Simulation summary

## β-Si3N4(0001) termination carrying 6.0 NH2 + 6.0 NH per nm², I atom (in H2ISi; bonded to Si) of the adsorbed product of the step N-H* + SiH2I2 → N-SiH2I* + HI, at a coverage of 0.67/nm²
r2SCAN+rVV10 results
remark: the product may have lower forms
d(I–Si): 2.50 Å
z − z(top heavy atom of the adsorbate-free surface): 2.7 Å

## Cl/Si(100)-(2×1) (1 ML, one Cl per dimer atom), I atom (bonded to Si of the surface) of reacted HfI4 (split into ClHfI3 (with Cl from the slab, with no bond to the surface) and I (on Si)), at a coverage of 0.85/nm²
r2SCAN+rVV10 results
remark: other products may be lower
I–Si(surf) bond length: 2.45 Å
z − z(top heavy atom of the adsorbate-free surface): 0.4 Å

## (2×2) phase of fcc-site O on Ir(111) at 1/4 ML coverage, I atom (bonded to Si) of intact adsorbed SiH2I2, at a coverage of 0.98/nm²
r2SCAN+rVV10 results
remark: at best metastable, as a reacted form is lower
d(I–Si): 2.59 Å
z − z(top heavy atom of the adsorbate-free surface): 4.4 Å

## O(2×1)/Mo(110) with threefold-hollow adsorption at θ_O = 0.5, I atom (bonded to Si, and to Mo of the surface) of intact adsorbed SiH2I2, at a coverage of 0.89/nm²
r2SCAN+rVV10 results
remark: at best metastable, as a reacted form is lower
d(I–Si): 2.48 Å
I–Mo(surf) bond length: 3.11 Å
z − z(top heavy atom of the adsorbate-free surface): 1.9 Å

## Ru(0001) surface with a 1/4 ML p(2×2) oxygen adlayer in hcp hollow sites, I atom (in HISi; bonded to Si, and to Ru of the surface) of reacted SiH2I2 (split into HISi (on O and Ru), H (on Ru) and I (on Ru)), at a coverage of 0.99/nm²
r2SCAN+rVV10 results
remark: other products may be lower
d(I–Si): 2.63 Å
I–Ru(surf) bond length: 2.76 Å
z − z(top heavy atom of the adsorbate-free surface): 1.6 Å

## CoSi2(111) (bare, Si-Co-Si termination), I atom (bonded to Si) of intact adsorbed SiH2I2, at a coverage of 0.91/nm²
r2SCAN+rVV10 results
remark: at best metastable, as a reacted form is lower
d(I–Si): 2.42 Å
z − z(top heavy atom of the adsorbate-free surface): 3.6 Å

## clean C54-TiSi2(001) slab, I atom (bonded to Si, and to Ti of the surface; one of 2 alike) of intact adsorbed SiH2I2, at a coverage of 0.64/nm²
r2SCAN+rVV10 results
remark: the thin slab distorts; the surface is metastable, as it has a lower form; at best metastable, as a reacted form is lower
d(I–Si): 2.50 Å
I–Ti(surf) bond length: 2.91 Å
z − z(top heavy atom of the adsorbate-free surface): 2.9 Å

## clean amorphous InGaZnO4 surface, I atom (in H2ISi; bonded to Si) of reacted SiH2I2 (split into H2ISi (on O) and I (on Zn)), at a coverage of 0.86/nm²
r2SCAN+rVV10 results
remark: one small patch, and a learned potential made the glass; other products may be lower
d(I–Si): 2.47 Å
z − z(top heavy atom of the adsorbate-free surface): 1.2 Å